DFT results

We ran PBEsol on r²SCAN+rVV10 geometries on rutile TiO2 with 1 Sr for Ti and 2 F for O in 16 formula units (lowest arrangement found, stress-free, space group P1, the ideal rutile cell's axes a ≤ b) (remark: this method missed its lab check; the rutile cell can't hold a distortion that may lower it) and found that its optical permittivity along a is 6.47, its optical permittivity along b is 6.43 and its optical permittivity along c is 7.55.
We ran DFT (PBEsol) on rutile TiO2 ((001) film strained 25% of the way to the lattice of IrO2, space group P42/mnm, the ideal rutile cell's axes a ≤ b) (remark: the same calculation in PBEsol on the r2SCAN+rVV10 structure missed its lab check) and found that its optical permittivity along a is 7.42, its optical permittivity along b is 7.42 and its optical permittivity along c is 8.81.
We ran DFT-LDA on perovskite SrTiO3 with 5 Ti replaced by Sn in a supercell of 8 formula units (one quasi-random cell, stress-free, space group P1, pseudocubic axes a ≤ b ≤ c) (remark: the same calculation in PBEsol on the r2SCAN+rVV10 structure missed its lab check) and found that its optical permittivity along a is 4.81, its optical permittivity along b is 4.82 and its optical permittivity along c is 4.83.
We ran DFT (PBEsol) on Be-alloyed rock-salt MgO containing 1 Be in place of Mg per 16 formula units ((001) film at 0% biaxial strain, space group R3m, pseudocubic axes a ≤ b) (remark: the same calculation in PBEsol on the r2SCAN+rVV10 structure missed its lab check) and found that its optical permittivity along a is 3.20, its optical permittivity along b is 3.20 and its optical permittivity along c is 3.20.
We ran DFT-LDA on Ruddlesden-Popper Sr2TiO4 ((001) film at -2% biaxial strain, space group I4/mmm, the ideal Ruddlesden-Popper cell's axes a ≤ b) (remark: the same calculation in PBEsol on the r2SCAN+rVV10 structure missed its lab check) and found that its optical permittivity along a is 5.21, its optical permittivity along b is 5.21 and its optical permittivity along c is 4.81.
When Y/F co-substituted rutile TiO2 (1 Ti-site Y and 1 O-site F per 16 f.u.) (lowest arrangement found, stress-free, space group Cm, the ideal rutile cell's axes a ≤ b) is calculated with DFT (PBEsol) (remark: the same calculation in PBEsol on the r2SCAN+rVV10 structure missed its lab check; the rutile cell can't hold a distortion that may lower it), the optical permittivity along a is 6.77, the optical permittivity along b is 6.77 and the optical permittivity along c is 7.91.
When Bi-doped rutile TiO2 with 2 Bi replacing Ti and 1 O vacancy per 8 formula units (lowest arrangement found, stress-free, space group Cm, the ideal rutile cell's axes a ≤ b) is calculated with PBEsol on r²SCAN+rVV10 geometries (remark: this method missed its lab check), the optical permittivity along a is 6.13, the optical permittivity along b is 6.13 and the optical permittivity along c is 7.26.
We ran DFT (PBEsol) on Ga-doped rutile TiO2 with 2 Ga replacing Ti and 1 O vacancy per 8 formula units (lowest arrangement found, (110) film clamped to the lattice of MoO2, space group P1, the ideal rutile cell's axes a ≤ b) (remark: the same calculation in PBEsol on the r2SCAN+rVV10 structure missed its lab check; for one orientation of the dopants) and found that its optical permittivity along a is 5.46, its optical permittivity along b is 5.45 and its optical permittivity along c is 6.50.
We ran DFT-LDA on rutile TiO2 with 1 Zr for Ti in 8 formula units ((110) film clamped to the lattice of MoO2, space group Cm, the ideal rutile cell's axes a ≤ b) (remark: the same calculation in PBEsol on the r2SCAN+rVV10 structure missed its lab check; for one orientation of the dopants) and found that its optical permittivity along a is 6.28, its optical permittivity along b is 6.28 and its optical permittivity along c is 7.81.
When rutile TiO2 with 1 Al for Ti and 1 interstitial H in 8 formula units (lowest arrangement found, (101) film clamped to the lattice of SnO2, space group P1, the ideal rutile cell's axes) is calculated with PBEsol on r²SCAN+rVV10 geometries (remark: this method missed its lab check; for one orientation of the dopants), the optical permittivity along a is 5.81, the optical permittivity along b is 5.73 and the optical permittivity along c is 7.20.
When Pb-doped anatase TiO2 with 1 Pb substituting for Ti and 1 oxygen vacancy per 12 formula units (lowest arrangement found, stress-free, space group P1, the ideal anatase cell's axes a ≤ b) is calculated with DFT (PBEsol) (remark: the same calculation in PBEsol on the r2SCAN+rVV10 structure missed its lab check; the anatase cell is partly reconstructed), the optical permittivity along a is 6.28, the optical permittivity along b is 6.51 and the optical permittivity along c is 5.88.
We ran DFT-LDA on Hf-substituted rutile TiO2 (1 Hf_Ti per 8-f.u. cell) ((110) film clamped to the lattice of MoO2, space group Cm, the ideal rutile cell's axes a ≤ b) (remark: the same calculation in PBEsol on the r2SCAN+rVV10 structure missed its lab check; for one orientation of the dopants) and found that its optical permittivity along a is 6.26, its optical permittivity along b is 6.26 and its optical permittivity along c is 7.77.